Computed values

1. amorphous SiO2 film surface with an areal OH density of 4.1/nm², (2,4-dimethylpentadienyl)(ethylcyclopentadienyl)ruthenium adsorbed on a full inhibitor layer of bis(dimethylamino)dimethylsilane (bound by SiMe2(NMe2)2 + H* → SiC4H12N* + C2H7N; 2.1 per nm²), less one molecule per cell,, 1.45 nm² supercell: transition-state theory on rev-vdW-DF2//r2SCAN+rVV10 (remark: not checked against measurements; one patch of a glass that a learned potential made; the reference layer relaxed to a lower form; the slab has a lower form; with estimated vibrations) Arrhenius parameter E_a of molecular desorption at 250 °C 0.69 eV, common logarithm of k_des in s⁻¹ for the molecularly adsorbed species leaving intact at 150 °C 10.6, common logarithm of k_des in s⁻¹ for the molecularly adsorbed species leaving intact at 250 °C 12.2
2. BCl3 on defective single-layer MoS2 (unsupported), with 1 in 16 S sites of the top S layer vacant, associative (non-dissociative) adsorption at 0.72 nm⁻²: RPBE-D3//r2SCAN+rVV10 (remark: not checked against measurements) adsorption energy, negative when adsorption is favourable -0.41 eV
3. SiH2N(C(CH3)(NCH(CH3)2))(CH(CH3)2)* → SiHN(C(CH3)(NCH(CH3)2))(CH(CH3)2)* + H* on Cu(111): rev-vdW-DF2 (remark: this method missed its lab check) energy barrier for the surface reaction from the adsorbed initial state 0.50 eV
4. amorphous silicon oxycarbide with 9% C and no H (modelled as Si42C10O64), one HF molecule, at one cell's bottleneck, in a ring of 8 Si, 2 C and 6 O atoms, centred 1.92 Å from the nearest atom of the undisturbed glass, closest contact H to O 1.54 Å: r2SCAN+rVV10 (remark: the glass is a bond-switching model; for the intact gas, which may also react with the glass) length of the activated jump 4.3 angstrom, maximum net host-atom displacement Δr_max for the jump 0.2 angstrom, single-hop migration barrier from the shallower site (coarser settings) 1.37 eV, saddle-point energy of that single hop relative to its lower-energy endpoint (lower-precision settings) 1.75 eV
5. single Cl-for-Al substitution 4.2 Å under the mixed Al–Ni termination of NiAl(110): rev-vdW-DF2 (remark: this method missed its lab check on pure metals) Cl_Al defect formation energy with chemical potentials fixed by gas-phase HCl minus ½ H2 for Cl and the elemental solid for Al 4.22 eV
6. [MnF4(H2O)2]⁻ anion in water, octahedral environment, total spin 2: ωB97M-V/SMD//B3LYP-D4 with no outer waters IAO charge on Mn 1.76 e, average F ligand charge (IAO) -0.72 e, average IAO charge per water ligand 0.06 e, most positive H atomic charge (IAO) 0.424 e, Mn atomic spin density 3.80
7. amorphous multicomponent oxide with In, Ga and Zn cations in a mole ratio of 10:1:1, In atom (bonded to 5 O; to 6 O without the defect; 1.91 Å from the defect) at an O vacancy holding one H (charge -1; as H on metal; the missing O was bonded to 4 In; nearest metals In at 1.7 Å, In at 1.9 Å, In at 2.2 Å, In at 3.1 Å and In at 3.7 Å): LAK on r2SCAN geometries (remark: such values missed their lab check, which had only other elements; a learned potential made the glass; it may ionize in a larger cell; metals trap two of the electrons, and in HSE06 such forms are almost never as stable as charge +1) ¹¹⁵In NQCC (C_Q) -239 MHz
8. second intermediate in the aqueous oxidation of the Ga-P bond of GaCl2(H2O)-PH2 (a cluster model of GaP) by H2O2, 3 further explicit waters, etchant at 1 mol/L, multistep oxidation; at this point: with the bond whole and no new group other than water on the metal after the oxidant has split: B3LYP-D4/C-PCM length of the Ga–P bond to the leaving group 2.399 angstrom
9. gaseous InCl(OEt), name: chloro(ethoxo)indium: ωB97X-D3(BJ) Hirshfeld partial charge on indium 0.54 e, Hirshfeld partial charge on chlorine -0.28 e, Hirshfeld group charge q(OEt) -0.25 e, Hirshfeld ρ_s(In) 0.64, Hirshfeld ρ_s(Cl) 0.14, net Hirshfeld spin of the OC2H5 fragment 0.22
10. amorphous In-Ga-Zn oxide (In:Ga:Zn = 1:2:1), O atom (neighbours Ga at 1.82 Å (which has 4 O), Zn at 1.97 Å (4 O), In at 2.15 Å (6 O); 2.62 Å from the defect) at an O vacancy holding one H (charge -1; as H on metal; the missing O was bonded to 1 In, 1 Ga and 1 Zn; nearest metals In at 2.0 Å, Zn at 2.1 Å, Ga at 2.6 Å, Ga at 3.2 Å and Zn at 3.5 Å): r²SCAN (remark: such values missed their lab check; a learned potential made the glass; metals trap two of the electrons, and in HSE06 such forms are almost never as stable as charge +1; includes a lasting rearrangement of the glass; the sign means little, as η is near 1) nuclear quadrupole coupling constant C_Q of ¹⁷O 3.74 MHz, asymmetry parameter of the nuclear quadrupole interaction 0.99
11. cubic boron phosphide, Sb_P defect, defect charge q = 0, n_def = 1 × 10^20 cm^-3, T = 300 K, RTA solution: PBEsol (partly with r2SCAN force constants) + T-matrix and Boltzmann transport (remark: the same calculation in r2SCAN missed its lab check) phonon frequency at 50% cumulative lattice thermal conductivity 5.9 THz, phonon MFP Λ at κ_cum/κ_L = 50% 100 nm
12. the first transition state in the aqueous cleavage of the Ta-O bond of TaO(OH)2-OTaO(OH)2 (a cluster model of Ta2O5) by two HF, 3 further explicit waters, etchant at 1 mol/L, its parts already together, a path on which the metal first binds the new group; at this point: Ta-F forms and H transfer: ωB97M-V/SMD//B3LYP-D4 Wiberg bond index (WBI) for the Ta-O bond to the departing group 0.86, IAO charge on the central Ta atom 2.04 e, charge of the departing O atom in the intrinsic atomic orbital basis -0.79 e, Wiberg bond index of the forming Ta–F bond 0.04
13. gas-phase reaction [BCl2(OtBu)]2 → 2 BCl2(OtBu): PBE0-D3(BJ) (remark: not checked against measurements) enthalpy of dissociation at 298 K 45.5 kJ/mol, ΔrS(298 K, 1 bar) 229 J/(mol K)
14. diamond cubic silicon (space group Fd-3m, cubic), Sn_Si-N_i pair, charge 0, spin 1/2, about Cs symmetry, nucleus: Si with 3 Si at 2.34 to 2.37 Å and 1 Sn at 2.64 Å, 5.77 Å from the atom with the most spin: PBEsol on HSE06 geometries (remark: sensitive to the k-mesh; the isotropic part lacks core polarization) Fermi-contact hyperfine coupling a for silicon-29 -78.1 MHz, anisotropic ²⁹Si hyperfine constant b (A∥ = a + 2b) -7.09 MHz
15. elementary step BH2Br* + * → BHBr* + H* on Mo(111): rev-vdW-DF2 (remark: this method missed its lab check; only an estimate, as no saddle converged; a reactant or product has no intact minimum) E_TS − E(gas-phase reactant) -2.40 eV
16. Ru (0001), bare, reaction [CH3S]* + Hf(NMe2)4 → NMe2* + [CH3S]Hf(NMe2)3 (Hf(NMe2)4 = tetrakis(dimethylamido)hafnium) at a full inhibitor layer of methanethiol (bound by MeSH → CH3S* + ½ H2; 6.3 per nm²), 1.57 nm² supercell: r2SCAN+rVV10 reacting Hf–S bond distance at the saddle point 2.88 angstrom, reacting Hf–N bond distance at the saddle point 2.94 angstrom, reacting N–Ru bond distance at the saddle point 2.16 angstrom
17. amorphous ternary oxide containing indium and gallium in a mole ratio of 2 to 1, Ga atom (neighbours O at 1.84, 1.86, 1.88 and 2.19 Å; H at 2.05 Å; nearest metal Ga at 2.88 Å; 1.93 Å from the defect) at an O vacancy holding one H (charge 0; as H on metal; the missing O was bonded to 2 In and 2 Ga; nearest metals Ga at 1.9 Å, Ga at 2.1 Å, In at 2.2 Å, In at 2.6 Å and Ga at 3.4 Å): HSE06 on r2SCAN geometries (remark: not checked against measurements; a learned potential made the glass; it may ionize in a larger cell; this method's Ga and In couplings were 30 to 70% too small in two measured radicals; the isotropic part lacks core polarization; this form is never the stable one in HSE06) isotropic average Tr(A)/3 of the ⁶⁹Ga hyperfine tensor 351 MHz, principal hyperfine parameter A_ii(⁶⁹Ga), smallest by absolute value 332 MHz, ⁶⁹Ga HFC tensor principal value of intermediate magnitude 333 MHz, principal value of A(⁶⁹Ga) with the largest magnitude 388 MHz
18. initially bare InP(110), after adsorbing 16.3 F per nm², reaction F(g) → F(surface), 1.47 nm² cell: RPBE//r2SCAN+rVV10 (remark: r2SCAN+rVV10 missed its lab check on metals; a rebuilt layer, which a real surface needn't reach) average ΔE of reaction over the coverage range from zero to the present coverage -4.01 eV
19. ordered Hf0.5Zr0.5O2 (space group Pc, monoclinic), C_O-Si_Hf pair, chemically ordered alloy, most stable configuration at every charge state: DD-r2SCAN (remark: not checked against measurements) relaxation volume at charge +2, Fermi level at the top of the valence band -2.4 Å^3, relaxation volume in charge state +2 with the Fermi level at the conduction band minimum 2.0 Å^3, dE_f/dε_∥ ((001) biaxial strain, tension positive, charge state +2, E_F = E_VBM) 151 meV/%, formation energy strain slope, uniaxial tension ∥ [100], q = +2, E_F − E_VBM = 0 -10 meV/%
20. gas-phase dissociation RuEt(CO) → RuEt + CO: ωB97M-V//ωB97X-D3(BJ) (remark: not checked against measurements; a species has a lower, rearranged form) bond dissociation energy (BDE) at 0 K 2.17 eV
21. amorphous InGaZnO4, In atom (bonded to 5 O; to 6 O without the defect; 2.19 Å from the defect) at an O vacancy (charge 0; the missing O was bonded to 2 In and 1 Zn; nearest metals Zn at 1.7 Å, In at 1.8 Å, In at 2.2 Å, Zn at 2.7 Å and Zn at 3.1 Å): r²SCAN (remark: such values missed their lab check, which had only other elements; a learned potential made the glass) ¹¹⁵In NQCC (C_Q) -217 MHz, asymmetry parameter of the nuclear quadrupole interaction 0.51
22. gas-phase oxidative addition Pt(CH3)2(cod) + H2 → PtH2(CH3)2(cod), cod: 1,5-cyclooctadiene: PW6B95-D3(BJ)//ωB97X-D3(BJ) (remark: the same calculation in ωB97M-V missed its lab check on activation energies) activation enthalpy ΔH‡ at 298 K for the singlet pathway from isolated reactants 114.4 kJ/mol
23. isolated gold adatom on an unsupported 2H-WTe2 monolayer: rev-vdW-DF2 (remark: such values missed their lab check) E(+/0) - E_VBM -0.05 eV, E_CBM - E(+/0) 1.15 eV, vacuum-referenced (+1/0) charge transition level -4.95 eV, E(0/-) - E_VBM 0.83 eV, E_CBM - E(0/-) 0.26 eV, vacuum-referenced (0/-1) charge transition level -4.06 eV
24. slab model of the orthorhombic Pca21 HfO2 (101) surface (free-standing, 12 cation layers), spontaneous polarization along c, positive termination takes up 1 OH⁻ and negative termination 1 H⁺, both per 36 Å²: r2SCAN+rVV10 (remark: not checked against measurements) polar displacement in the middle of the film as a fraction of the bulk value, along the bulk displacement direction 106 %, magnitude of the lateral cation–anion polar displacement at the film's mid-thickness 0.207 angstrom, cation off-centering with respect to the anion sublattice in the middle of the film, toward the positive face 0.223 angstrom
25. AlN (space group P63mc), perfect basal screw dislocation, Burgers vector 1/3⟨11-20⟩, line along ⟨11-20⟩, core structure: glide set, reconstructed with a double period, dipole array with cores 15 Å apart: r²SCAN (remark: not checked against measurements) dislocation core energy with the core cutoff radius set to b 1.388 eV/Å, dislocation energy per unit length, including core and elastic contributions 2.018 eV/Å, prelogarithmic energy factor 0.620 eV/Å, ΔV/L of the dislocation 2.0 Å³/Å
26. gas-phase formation of CH3OSi(OCH3)(SiH3)OCH3 and SiH3OCH3 from Si(OCH3)4 and Si2H6 by silylation: ωB97M-V//ωB97X-D3(BJ) (remark: not checked against measurements) ΔH_rxn at 298 K 46.8 kJ/mol, ΔG of reaction at 100 °C and 1 bar 34.5 kJ/mol, ΔG of reaction at 200 °C and 1 bar 31.4 kJ/mol, ΔG of reaction at 300 °C and 1 bar 28.3 kJ/mol, ΔG of reaction at 400 °C and 1 bar 25.3 kJ/mol
27. HCOOH + F → HCOO + HF reaction with all species adsorbed on W(110): rev-vdW-DF2 (remark: not checked against measurements) reaction energy for separately adsorbed reactants and products 0.52 eV
28. Al(dmap) adsorbed on Al-terminated θ-CuAl2(001), dmap: 1-dimethylamino-2-propoxide: rev-vdW-DF2 shortest Al-Cu distance (adsorbate Al, surface Cu) 2.55 angstrom, shortest bond from adsorbate Al to surface Al 2.62 angstrom, shortest O-Al distance (adsorbate O, surface Al) 1.89 angstrom, length of the longest C-C bond within the adsorbed species 1.53 angstrom, Al–O bond length in the adsorbate 1.89 angstrom, C–O bond length in the adsorbate 1.43 angstrom
29. interstitial H near the interface of pseudomorphic Si0.75Ge0.25 on Si(001), d = 1.3 Å into Si from interface 1, 2-fold Si coordination for q = +1, 1-fold for q = -1: HSE06 (remark: one site in one model; a metastable level; this method missed its lab check) energy of the +1/0 transition level relative to the valence-band edge of Si0.75Ge0.25 0.67 eV, E_c − E(+1/0), Si0.75Ge0.25 0.25 eV, ε(+1/0) − E_VBM, Si 0.93 eV, depth of the (+1/0) transition level below the Si conduction band edge 0.20 eV, energy of the 0/-1 transition level relative to the valence-band edge of Si0.75Ge0.25 0.37 eV, E_c − E(0/-1), Si0.75Ge0.25 0.54 eV
30. Hf(NMe2)4 adsorbed on β-Si3N4(0001) with 6.0 F and 6.0 NH per nm², coverage 0.67 per nm², intact: r2SCAN+rVV10 total Bader charge summed over the adsorbate atoms, net of nuclear charge 0.05 e, vacuum level shift upon adsorption -0.08 eV
31. the aqueous conversion of [Ru(C3H6NO2)(H2O)4]²⁺ (octahedral, doublet, ligand bound by 1 amine N and 1 carboxyl O) to [Ru(C3H7NO2)(OH)(H2O)3]²⁺ (octahedral, doublet, ligand bound by 1 amine N and 1 carboxyl O, protonated at carboxyl O), balanced by liquid water; ligand, in any protonation state: β-alaninate: PBE0-D3(BJ)/SMD//B3LYP-D4 with no outer waters (remark: not checked against measurements) standard free energy change ΔG° at 25 °C 6.3 kJ/mol
32. Ir(111) with adsorbed IrH(PF3)4: RPBE//rev-vdW-DF2 (remark: the same calculation in rev-vdW-DF2 missed its lab check; some starts fell apart, so it may be short-lived) surface binding energy of the adsorbate, E_b (negative if bound) 0.45 eV, formation energy ΔE_f with respect to solid iridium and gaseous HF, PH3 and H2 -5.33 eV